DFT results

[r2SCAN] ordered PbZr0.5Ti0.5O3 [P4/mmm]: ΔEf = -2.57 eV per atom
[GLLB-SC] β-Ge3N4 [P63/m]: computed minimum direct energy gap = 3.418 eV
[GW (G0W0 from PBE)] RbF [Pm-3m]: computed minimum direct energy gap = 9.162 eV [observed: RbF (rock salt, Fm-3m): band gap = 10.3 eV (mostly low-temperature values)]
[rigid-ion Morse (force field)] fresnoite (TiBa2Si2O8), +1.5% equibiaxial strain in (001): strain energy Es = 4.737 meV/atom, mean in-plane stress (negative in compression) = 3.392 GPa
[PBE+D3(BJ)] Hf3ZrS5Se3 [Cm], -1% biaxial strain in the (100) plane: computed band gap = 0.26 eV
[PBEsol] NaLaSi4 [Pmmm]: density of electronic states g(E) within roughly 0.2 eV on either side of the Fermi level = 0.526 states/eV per atom
[PBE] CoVSi [F-43m]: lowest optical phonon frequency at Γ (imaginary shown as negative) = 293.8 cm⁻¹
[revTPSS] Hg6S3Te2Se [P31m] (remark: doubtful: it includes the strain energy of another functional's geometry): ΔEf = -0.07 eV per atom
[PBE] ordered Ti0.5Zr0.5SiO4 [I-4m2]: mean atomic volume = 10.6 Å^3/atom
[SevenNet-0 (machine-learned potential)] KScZr2O6 [I-42m] (remark: without LO-TO splitting): maximum zone-center phonon frequency (no LO-TO splitting) = 780 cm⁻¹
[r2SCAN] Sn2ScKO6 [Amm2]: mean atomic volume = 13.3 Å^3/atom
[r2SCAN] RuNi [R-3m]: density of electronic states g(E) within roughly 0.2 eV on either side of the Fermi level = 1.177 states/eV per atom, mean carrier speed at the Fermi energy = 4.081 10⁵ m/s
[HSE06@PBE] InBAlN3 [P2_1], -1.2% [010] uniaxial strain: computed minimum direct energy gap = 3.776 eV
[MACE-MPA-0 (machine-learned potential)] ZrHf2GeO8 [Pmm2]: mean atomic volume = 11.2 Å^3/atom
[PBEsol] Mn4WVCr2 [R-3m], +1.5% equibiaxial strain in (0001): a-axis lattice constant = 4.081 Å, unit-cell edge length c = 19.48 Å, ρ = 9.906 g/cm3, average nearest-neighbor distance = 2.384 Å, shortest V–neighbor distance in the first coordination shell = 2.393 Å, largest V–ligand distance in the first coordination shell = 2.478 Å
[PBE] Pb2HfZrO6 [Fm-3m], on the lattice of Pb2HfTiO6: directionally averaged hole effective mass (harmonic mean) = 0.403 m₀
[r2SCAN] Pt2Co3Mn3 [P4mm], -1% equibiaxial strain in (001) (remark: not the ground state; doubtful): strain energy Es = 0.960 meV/atom
[PBEsol] MgFeO3 [R-3]: a-axis lattice constant = 4.900 Å, unit-cell edge length c = 13.57 Å, ρ = 4.525 g/cm3, average nearest-neighbor distance = 1.896 Å, shortest Fe–neighbor distance in the first coordination shell = 1.868 Å, largest Fe–ligand distance in the first coordination shell = 1.877 Å
[PET-OMAD-S (machine-learned potential)] AlInN2 [Pm], Pm order with 56% unlike pairs (remark: doubtful: the cells may differ in a second way, such as a distortion that only some of them made, so their differences needn't come from the stated change): mean atomic volume = 11.1 Å^3/atom
[PBEsol] CdMnB4H16 [Cmm2]: ρ = 2.004 g/cm3, average nearest-neighbor distance = 1.304 Å, a-axis lattice constant = 8.131 Å, lattice constant b = 8.220 Å, unit-cell edge length c = 5.622 Å, ⟨d⟩ from the Mn site to its 12 NNs = 2.175 Å
[r²SCAN+D3(BJ)] H2HgSiO4 [Pm]: computed band gap = 1.28 eV
[B3PW91] SnTiSe4 [P3m1], +1.5% [0001] uniaxial strain (remark: doubtful: the step to a band edge, which was taken from another method's bands, may not hold here): computed band gap = 0.90 eV
[CHGNet 0.3.0 (machine-learned potential)] ZnPr2O4 [I4/mmm]: bulk modulus K = 121 GPa
[r2SCAN] TiSi2O6 [C2]: a-axis lattice constant = 9.316 Å, lattice constant b = 4.914 Å, unit-cell edge length c = 5.637 Å, ρ = 2.575 g/cm3, average nearest-neighbor distance = 1.640 Å, conventional unit cell angle β = 91.03 °